r²SCAN+rVV10 run on Si30B8O72 glass (a borosilicate with cation ratio B:Si = 4:15), reaction B-O + HCl → B-Cl + H-O of one molecule with one B-O bond, at one 1.37 Å bond picked as typical, with the attacked B bonded to 3 O, and the leaving O to 1 B and 1 Si at an angle of 131° to the bond, at the transition state (remark: the glass is a bond-switching model; the highest of 2 saddles) finished: Bader charge on the attacked B atom = 2.36 e, partial charge (Bader) on the leaving O = -1.54 e, partial charge (Bader) on the molecule's Cl = -0.65 e, QTAIM charge of the transferred H atom = 0.64 e